{"compound": "orthorhombic ordered Ta0.5Nb0.5P", "space_group": "Pmm2", "method": "MS2", "remark": "doubtful", "mean Fermi velocity [10⁵ m/s]": 3.558}
{"compound": "Ge7Si", "space_group": "P3m1", "method": "PBE0@PBE", "computed band gap [eV]": 1.3}
{"compound": "rhombohedral Co2PdNi2", "space_group": "R-3m", "system": "under 10 GPa", "method": "PBE", "density of states within about 0.2 eV of the Fermi level [states/eV per atom]": 1.167, "spin polarisation near the Fermi level [%]": -72.07, "largest spin moment on one atom [μB]": 1.725}
{"compound": "trigonal HfZr2O6", "space_group": "P-3m1", "method": "PBEsol", "formation energy [eV/atom]": -3.5}
{"compound": "Gd3NCl6", "space_group": "P-1", "method": "PBE+U", "magnetic moment [μB/atom]": 0.0}
{"compound": "TlFeO3", "space_group": "R-3c", "system": "-1% biaxial strain in the (10-10) plane", "method": "PBE", "magnetic moment [μB/atom]": 0.6}
{"compound": "monoclinic lanthanum tantalate (LaTaO4)", "space_group": "P2/c", "system": "uniaxial strain ε = -1% along [001]", "method": "PBEsol", "computed smallest direct gap [eV]": 4.148}
{"compound": "rhombohedral KYS2", "space_group": "R-3m", "system": "(0001)-plane biaxial strain: -1.5%", "method": "HSE06@PBE", "computed smallest direct gap [eV]": 4.085}